V_Si with 3 H atoms added, near the interface of Si4O5N2 on Si(001), in the silicon, 3.4 Å away from interface 1
functional: hybrid DFT (HSE06)
remark: one site in one model; a nearby site is lower; a lower state of another sort isn't counted; not checked against measurements
binding energy (positive if bound) relative to 3 separate atoms of interstitial H 5.5 Å into the Si (Fermi level at the VBM of Si): 4.84 eV
binding energy (positive if bound) relative to 3 separate atoms of interstitial H 5.5 Å into the Si (Fermi level at the CBM of Si): 6.24 eV